First-principles data

At the r2SCAN+D4 level, B2NAs [Pm] (+1.5% shear strain between [001] and [010]) shows a calculated band gap of 0.0 eV.
According to PBEsol, Co5Fe6Ni [Pmmm] has a volume of 11 A^3/atom.
According to EAM (force field), AgAl3 [P4/mmm] (-1% biaxial strain in the (001) plane) (remark: without LO-TO splitting) has a highest Γ-point phonon frequency of 284 cm-1.
At the r2SCAN level, CuMnNi5Pt [Pmmm] (remark: doubtful: it includes the strain energy of another functional's geometry) shows a heat of formation of -0.1 eV atom⁻¹.
According to PBEsol, Ge3Ni3PdSi [Pm] has a density of states N(E) averaged over approximately EF ± 0.2 eV of 0.308 states/eV per atom.
At the PBEsol level, Mg2Sn2STe3 [Pmmm] (+3% biaxial strain in the (001) plane) shows a volume of 28 A^3/atom.
At the PBEsol level, Ca2Cl2O2Zn [I4/mmm] shows an average electron effective mass of 0.77 m_0.
At the LDA level, MoS3SeTi [P3m1] (remark: doubtful: it includes the strain energy of another functional's geometry) shows a heat of formation of -1.1 eV atom⁻¹.